Calculated properties

InSnTe, Sb replacing Sn (Sb_{Sn}) in a sheet, on 1 of 8 sublattice sites; GGA-PBEsol; calculated widest gap in the density of states around E_F: 0.389 eV; calculated energy separation between the highest filled and lowest empty states: 0.000 eV
Ca₂Zn₃Ga₄Al (P4̄m2), neutral Zn vacancy (V_{Zn}) (8-fold site), 30 atoms per supercell; r²SCAN; average outward displacement of the defect's nearest neighbors: -0.060 Å; greatest distance moved by any host atom: 0.126 Å
PtSSe (P3̄m1), freestanding sheet, 2-layer-thick film; r²SCAN (remark: doubtful); electron affinity (EA): 5.4 eV
beta-Al2TiO5 (Cmcm), Ni substituting for Al, 25% Ni; LDA+U; calculated energy separation between the highest filled and lowest empty states: 0.332 eV
(010) AgInSe₂ surface (Pna2₁), film thickness 12.8 Å; GGA-PBEsol; calculated E_g: 0.7 eV; vs observed: bulk AgInSe2 (chalcopyrite, I-42d): band gap 1.24 eV (300 K)
BaZn₂ (Imma), Sr replacing Ba (Sr_{Ba}), on 1 of 8 sublattice sites; HSE06; D(E) averaged from about 0.4 eV below to about 0.4 eV above E_F: 0.579 states/eV per atom
Nb3WMo2 (Cmmm), (100) surface, 6.8 Å film; r²SCAN (remark: doubtful: the cells may differ in a second way, such as a distortion that only some of them made, so their differences needn't come from the stated change); vacuum work function: 4.7 eV
MnBiAsO₅ (P1̄), Cr replacing Mn (Cr_{Mn}), on 1 of 4 sublattice sites; PBEsol+DMFT; maximum long-time d-shell magnetic moment in the paramagnetic phase: 4.855 μ_B; largest instantaneous d-shell moment m_inst: 4.870 μ_B
TaNbNiSi₂ (Cm); HSE06; calculated E_g: 0.0 eV
(110) Cs₂KRhF₆ surface (Fm3̄m), film thickness 6.4 Å; vdW-DF3-opt2; calculated minimum direct band gap: 2.022 eV
HfPdSi (P-62m); r2SCAN+rVV10+SOC; D(E) averaged from about 0.2 eV below to about 0.2 eV above E_F: 0.357 states/eV per atom
(001) lacunar spinel Ti₄GaS₈ surface, film thickness 14.8 Å; MS-B86bl; calculated E_g: 0.0 eV
VB₂F₈ (C2/m), neutral Cu interstitial defect (Cuᵢ), 33 atoms per supercell; HSE06+D3(BJ); calculated widest gap in the density of states around E_F: 2.295 eV; calculated energy separation between the highest filled and lowest empty states: 2.295 eV; total magnetization of the cell: 10 μ_B; largest on-site spin moment: 2.674 μ_B
(110) Nb₄N₅ surface (I4/m), film thickness 19.3 Å; HSE06; vacuum work function: 3.4 eV
Ba5Ca (P-62m); HISS; D(E) averaged from about 0.4 eV below to about 0.4 eV above E_F: 1.469 states/eV per atom; Voigt–Reuss–Hill shear modulus: 4.65 GPa; aggregate Young's modulus Y (VRH): 11.79 GPa; c11: 14.64 GPa; c12: 8.52 GPa; c13: 1.49 GPa
NiSeO3 (Pnma), neutral O vacancy (3-fold site), 40-atom cell; HSE06 (remark: not the ground state); greatest distance moved by any host atom: 0.175 Å
Cs₃Rb₂AuBi₂ (R3̄m); PET-OMat-S (machine-learned potential); E_form: -0.4 eV atom⁻¹
Ni₅GeSi (P4/mmm), Zn replacing Ge (Zn_{Ge}), on 1 of 4 sublattice sites; MACE-MPA-0 (machine-learned potential); ΔE_sub: 0.6 eV
(0001) NbCo₂Ni surface (R3̄m), film thickness 6.2 Å; SevenNet-l3i5 (machine-learned potential); surface energy σ: 2.0 J m-2
PtN₂ (Pa3̄); r2SCAN+rVV10; calculated widest gap in the density of states around E_F: 1.729 eV; calculated energy separation between the highest filled and lowest empty states: 1.729 eV
TiTaWMo (F4̄3m), Re replacing Mo (Re_{Mo}), on 1 of 8 sublattice sites; MACE-MPA-0 (machine-learned potential); ΔE_sub: -0.6 eV
(110) HfPd₅In₄ surface (P4/mmm), film thickness 7.0 Å; r2SCAN+SOC; vacuum work function: 4.4 eV
Sc₄ZrTi₆Mn₅P₈ (Cmm2); r²SCAN (remark: doubtful); D(E) averaged from about 0.4 eV below to about 0.4 eV above E_F: 0.554 states/eV per atom; spin polarization P close to the Fermi level: 13.48 %; largest on-site spin moment: 3.878 μ_B; ΔE_mix vs. Pmm2 Sc₂Zr₃Ti₃P₄ and Pmm2 Sc₂Ti₃Mn₃P₄: -32.13 meV/atom
(100) MgCuZn₂Se₄ surface (I4̄2m), film thickness 14.0 Å; PET-OMat-S (machine-learned potential); surface energy σ: 0.4 J m-2